First-principles data

S solute in Ag at 450 K by r²SCAN => free energy of segregation to grain boundaries -0.514 eV, segregation energy at the deepest site -0.754 eV, volume added per dissolved atom 1.37 Å³
bcc Mo(110) contact to β-Lu₂Si₂O₇(010), lattice match 2 by r²SCAN+rVV10 with HSE06 band edges (remark: this method failed a lab check: a barrier's change between two metals on one substrate) => electron barrier 2.38 eV, hole barrier 4.35 eV
Ru(0001) bonded to PbF₂(111) by r²SCAN+rVV10 (remark: this method failed a lab check: a work of adhesion's change between two substrates) => work of separation 0.900 J/m², work of adhesion (at most twice the metal's surface energy) 0.902 J/m², contact angle 136 degrees
rhombohedral KNdTe₂(10-14)/tetragonal SnO₂(100), lattice match 2 by r²SCAN+rVV10 => work of separation 1.02 J/m², shortest distance across 2.30 Å, interface dipole -1.46 eV
fcc Pt(110)/tetragonal Mn₃Ga(001), lattice match 2 by r²SCAN+rVV10 => work of separation 5.14 J/m², shortest distance across 2.56 Å, contact potential 1.17 eV
tetragonal CuBSe₂(103)/tetragonal ZrO₂(100), lattice match 2 by r²SCAN+rVV10 => work of separation 0.697 J/m², shortest distance across 1.83 Å, interface dipole 1.25 eV
P-3m1 SnS2(0001) on P42/mmc PtS(110) by r²SCAN+rVV10 with HSE06 band edges => valence offset (film less substrate) -1.80 eV, conduction offset (film less substrate) -1.09 eV
tetragonal Na₂HgO₂(001)/hexagonal WSe₂(0001) heterojunction by r²SCAN+rVV10 with HSE06 band edges => valence offset (film less substrate) 0.197 eV, conduction offset (film less substrate) 1.57 eV